| crystal | symmetry | case | functional | remark | result |
|---|---|---|---|---|---|
| monoclinic In3Al5P8 | Cm | germanium-on-phosphorus substitution (Ge_{P}) (site 8 of 8), 1-in-16 replacement | GGA-PBEsol | doubtful | M_tot per cell 0.333 μB; maximum local spin moment 0.052 μB |
| hexagonal TaNbC2 | P-6m2 | - | GGA-PBE | - | D(E_F) 0.440 states/eV per atom; average band velocity magnitude at E_F 6.191 10⁵ m/s |
| Co2NiSi6 | I4/mmm | (100) surface, 7.5 Å film | GGA-PBEsol | - | N(E) within ~0.2 eV of E_F 0.544 states/eV per atom |
| NiAs-type scandium monotelluride | - | yttrium-on-scandium substitution (Y_{Sc}), (0001)-oriented, in-plane biaxial strain of +1%, 1 of 18 sites doped | GGA-PBEsol | - | N(E) within ~0.4 eV of E_F 0.748 states/eV per atom |